DFT results

At the WC level, 4H-silicon carbide (initial structure: P63mc) (remark: doubtful: it includes the strain energy of another functional's geometry) shows an energy relative to the R3m phase of -0.36 meV/atom.